Simulation summary

- Ge4InBiSb2Te10 (No. 6): DFT-PBEsol (remark: doubtful: it includes the strain energy of another functional's geometry) ΔE_mix vs. Cm Ge2BiSbTe5 and Cm Ge2InSbTe5 1.311 meV/atom